Computed values

KFeTe2 (C2/c), -1.5% biaxial strain in the (010) plane by DFT-PBE => unit-cell parameter a 7.684 angstrom, lattice parameter b 12.84 angstrom, lattice parameter c 5.843 angstrom, crystal density 4.382 g cm⁻³, average distance from each atom to its closest neighbor 2.789 angstrom, distance from iron to the closest atom in its first coordination shell 2.533 angstrom
Co4HfZrSi4 (Cmmm), at 10 GPa by DFT-PBE => unit-cell parameter a 5.204 angstrom, lattice parameter b 9.522 angstrom, lattice parameter c 5.204 angstrom, crystal density 7.958 g cm⁻³, average distance from each atom to its closest neighbor 2.340 angstrom, distance from zirconium to the closest atom in its first coordination shell 2.843 angstrom
monoclinic Tm2MnGe3 (C2/m, monoclinic) by DFT-PBE => unit-cell parameter a 17.32 angstrom, lattice parameter b 4.175 angstrom, lattice parameter c 6.928 angstrom, β (conventional cell) 106.5 deg
monoclinic ZrSiC2 (Cm, monoclinic), at 1.5 GPa by DFT-PBE => unit-cell parameter a 27.12 angstrom, lattice parameter b 3.239 angstrom, lattice parameter c 5.544 angstrom, crystal density 4.888 g cm⁻³, average distance from each atom to its closest neighbor 1.990 angstrom, distance from silicon to the closest atom in its first coordination shell 1.802 angstrom
SrCeO3 (P3m1), -1.5% biaxial strain in the (0001) plane by DFT-PBE => unit-cell parameter a 3.804 angstrom, lattice parameter c 6.178 angstrom, crystal density 5.915 g cm⁻³, average distance from each atom to its closest neighbor 2.302 angstrom, distance from cerium to the closest atom in its first coordination shell 2.163 angstrom, maximum first-shell bond length around cerium 2.547 angstrom; vs observed: unstrained SrCeO3 (monoclinic perovskite): density = 5.765 g/cm³ (theoretical density)
rhombohedral InBSb2 (R3m, rhombohedral) by DFT-r2SCAN => unit-cell parameter a 4.144 angstrom, lattice parameter c 21.20 angstrom, crystal density 5.831 g cm⁻³, average distance from each atom to its closest neighbor 2.441 angstrom, distance from indium to the closest atom in its first coordination shell 2.722 angstrom, maximum first-shell bond length around indium 2.811 angstrom
L12 Ni3Mn (Pm-3m) by DFT-PBEsol => unit-cell parameter a 3.504 angstrom, crystal density 8.913 g cm⁻³, average distance from each atom to its closest neighbor 2.478 angstrom, distance from nickel to the closest atom in its first coordination shell 2.478 angstrom, maximum first-shell bond length around nickel 2.478 angstrom; vs observed: a = 3.593 Å (L1_2)
TiSiC2 (R3m) by DFT-PBE => unit-cell parameter a 3.192 angstrom, lattice parameter c 16.11 angstrom, crystal density 3.504 g cm⁻³, average distance from each atom to its closest neighbor 1.939 angstrom
monoclinic ordered Ta0.5Nb0.5Mo (C2/m, monoclinic) by DFT-PBEsol => unit-cell parameter a 5.574 angstrom, lattice parameter b 8.914 angstrom, lattice parameter c 2.800 angstrom, crystal density 11.84 g cm⁻³, average distance from each atom to its closest neighbor 2.743 angstrom, β (conventional cell) 110.1 deg
ErHfC4 (Pmmm) by DFT-PBEsol => unit-cell parameter a 2.706 angstrom, lattice parameter b 3.628 angstrom, lattice parameter c 6.135 angstrom, crystal density 10.86 g cm⁻³, average distance from each atom to its closest neighbor 1.883 angstrom
cubic Hf4CoIr3Sb4 (P-43m, cubic), -3% uniaxial strain along [111] by DFT-r2SCAN => unit-cell parameter a 6.208 angstrom, crystal density 12.76 g cm⁻³, average distance from each atom to its closest neighbor 2.628 angstrom, distance from iridium to the closest atom in its first coordination shell 2.649 angstrom, maximum first-shell bond length around iridium 2.726 angstrom, mean transverse normal strain 0.898 %
rhombohedral TaW2Fe9 (R-3m, rhombohedral) by DFT-PBE => unit-cell parameter a 5.142 angstrom, lattice parameter c 18.77 angstrom
W3MoS8 (P-6m2), +3% biaxial strain in the (0001) plane by PBE+D3(BJ) => unit-cell parameter a 3.246 angstrom, lattice parameter c 23.99 angstrom, crystal density 6.856 g cm⁻³, average distance from each atom to its closest neighbor 2.426 angstrom, distance from molybdenum to the closest atom in its first coordination shell 2.422 angstrom, maximum first-shell bond length around molybdenum 2.422 angstrom
tetragonal LaYAl2O6 (P4/mmm, tetragonal) by DFT-r2SCAN => unit-cell parameter a 3.733 angstrom, lattice parameter c 7.466 angstrom, crystal density 6.027 g cm⁻³, average distance from each atom to its closest neighbor 2.010 angstrom
rhombohedral NbMoCN (R3m, rhombohedral), -3% biaxial strain in the (0001) plane by DFT-PBE => unit-cell parameter a 3.042 angstrom, lattice parameter c 15.78 angstrom, crystal density 8.464 g cm⁻³, average distance from each atom to its closest neighbor 2.117 angstrom, distance from nitrogen to the closest atom in its first coordination shell 2.180 angstrom, maximum first-shell bond length around nitrogen 2.386 angstrom
orthorhombic K2BaSi4 (Ima2, orthorhombic), +2.4% uniaxial strain along [010] by DFT-PBE => unit-cell parameter a 9.928 angstrom, lattice parameter b 19.66 angstrom, lattice parameter c 8.923 angstrom, crystal density 2.501 g cm⁻³, average distance from each atom to its closest neighbor 2.811 angstrom, distance from silicon to the closest atom in its first coordination shell 2.405 angstrom